Calculated properties

BaSrMnWO6 [F-43m, cubic] by r2SCAN meta-GGA (remark: doubtful: the cell and its end members may not have kept one structure) → Ba2MnWO6–Sr2MnWO6 mixing energy (Fm-3m endmembers as reference) 5.703 meV per atom